Calculated properties

| formula | space group | case | theory | remark | result |
|---|---|---|---|---|---|
| sapphire (alumina) | - | N_O defect | r²SCAN | this charge state isn't settled | distance between N and its nearest neighbor O in the +5 charge state 1.28 angstrom; Δr(N) from the lattice site, q = +5 1.49 angstrom; distance between N and its nearest neighbor O in the +4 charge state 1.37 angstrom; Δr(N) from the lattice site, q = +4 1.50 angstrom; distance between N and its nearest neighbor Al in the +1 charge state 1.93 angstrom; Δr(N) from the lattice site, q = +1 0.17 angstrom |
| gas-phase reaction Hf(CH3O)3Cp + Si(OH)(NH2)3 → Hf(OSi(NH2)3)(CH3O)2Cp + CH3OH | - | second reactant: a molecular model of a silanol on nitride; surface modeled: silicon nitride | ωB97M-V//ωB97X-D3(BJ) | not checked against measurements | ΔHr(T = 298 K) -22.5 kJ/mol; ΔGr at 1 bar and 100 °C -8.2 kJ/mol; ΔGr at 1 bar and 200 °C -4.1 kJ/mol; ΔGr at 1 bar and 300 °C 0.1 kJ/mol; ΔGr at 1 bar and 400 °C 4.4 kJ/mol |
| amorphous Si₃N₄ with 4.3 NH₂ and 4.3 NH per 100 Å² of surface | - | reaction CHO2* + H2 → HCOOH + H* at a full inhibitor layer of HCOOH (bound by HCOOH + NH2* → CHO2* + NH3; 4.3 per nm²), cell footprint 1.16 nm², gas pressure set to 10 Pa | transition-state theory on HSE06-D3(BJ)//r²SCAN+rVV10 | r2SCAN+rVV10 missed its lab check on layers' densities and losses; its edge-sharing tetrahedra may be unusually reactive; one patch of a glass that a learned potential made; the loss may only thin the layer; the slab has a lower form | log10(r_net / s⁻¹) per site at 150 °C, competing reactions neglected -20.6; log10(r_net / s⁻¹) per site at 250 °C, competing reactions neglected -16.2; log10(r_net / s⁻¹) per site at 350 °C, competing reactions neglected -13.2; log10(r_net / s⁻¹) per site at 450 °C, competing reactions neglected -11.1 |
| reaction ScCp2Cl* + Al* → ScCp2* + AlCl* on Al/Sc-terminated Al3Sc(111) | - | - | rev-vdW-DF2 | this method missed its lab check | activation energy relative to the separately adsorbed reactants 0.42 eV |
| C15 Al₂Sc | Fd3̄m, #227 | orientation-averaged, single crystal, diffuse surface scattering (p = 0) | RPBE + a Boltzmann size-effect model | not checked against measurements; its bulk resistivity comes from a calculation that missed its lab check | 295 K resistivity of a 5 nm-thick film 32.9 μΩ cm; 295 K resistivity of a 10 nm-thick film 25.9 μΩ cm; 295 K resistivity of a 20 nm-thick film 22.3 μΩ cm; 295 K resistivity of a 50 nm-thick film 20.2 μΩ cm |
| heavily B-doped 4H-SiC (P6_3mc) with 6.25% substitution on the Si sublattice (3.0×10²¹ cm⁻³) | - | periodic array of neutral dopants, site beside 4 C (hexagonal), at the undoped r2SCAN lattice, site symmetry 3m | r²SCAN | not checked against measurements; another form is close in energy, and other methods may prefer it | average B nearest-neighbor distance 1.784 angstrom; shortest nearest-neighbour bond length at the boron atom 1.735 angstrom; longest first-neighbour distance around the boron atom 1.800 angstrom; displacement of the B atom from its ideal lattice site 0.03 angstrom; average first-shell distance around the replaced atom in the undoped lattice 1.888 angstrom; average linear lattice strain if the cell were allowed to relax -0.617 % |
| elementary step CH₃CH₂OH* + * → CH₃CHOH* + H* on Rh(111) | - | - | rev-vdW-DF2 | this method missed its lab check | forward activation barrier from the adsorbed reactant 0.68 eV; transition-state energy relative to the gas-phase reactant -0.08 eV |
| appearance of O⁺ from gaseous OsO₂Cl under electron impact (co-products: OsOCl + 2 e⁻) | - | - | PBE0-D3(BJ)//ωB97X-D3(BJ) | not checked against measurements; includes a large, rough spin-orbit shift | thermodynamic threshold (T = 0 K) 19.72 eV |
| gas-phase OH⁺ formation via e⁻ + V(OH)₄ → V(OH)₃ + OH⁺ + 2e⁻ | - | - | CCSD(T)//ωB97X-D3(BJ) | not checked against measurements; some of this molecule's thresholds have a large triples correction | thermodynamic threshold (T = 0 K) 16.97 eV |
| monoclinic ZrO2 | P21/c | interstitial Zn, in the growth that favours it most, with chemical potentials relative to the elements of 0 eV for Zn | r²SCAN with HSE06 band edges | a lower state may be missing; not checked against measurements | ΔEf(q = +2) with the Fermi energy at the VBM -3.84 eV; ΔEf(q = +1) with the Fermi energy at the VBM 0.55 eV; ΔEf(q = 0) with the Fermi energy at the VBM 4.34 eV; formation energy with the Fermi level at midgap 1.37 eV |
| hexagonal gallium nitride | - | Ge_Ga defect, defect charge of +1 | r²SCAN | - | q_Bader(N) averaged over 4 atoms 1.9 Å from the defect center -1.61 e; q_Bader(Ga) averaged over 12 atoms 3.2 Å from the defect center 1.62 e |
| InGaZnO4 | P2/m | Tc on Ga's site, Ga and Zn ordered in rows, charge +3, spin 1/2, about Cs symmetry, nucleus: Ga with 5 O at 1.84 to 2.09 Å, 3.44 Å from the atom with the most spin, mean of 2 alike | PBEsol on HSE06 geometries | the isotropic part lacks core polarization | A_iso(⁶⁹Ga) 12.0 MHz; ⁶⁹Ga anisotropic hyperfine parameter b (A∥ = a + 2b) 0.64 MHz |